DFT results

According to r2SCAN, tetragonal Pt4Co5Ge in P4/m, no. 83 has a crystal density of 14.23 g/cm^3, an E_compound − E_competing phases of 102 meV atom⁻¹, an atomization energy per atom of 5.13 eV/atom and a total density of states (TDOS) at EF of 0.64 per eV per atom.
According to HSE06, triclinic V5MnNa18Cl36 in P-1, no. 2 has a calculated band-gap energy of 1.99 eV.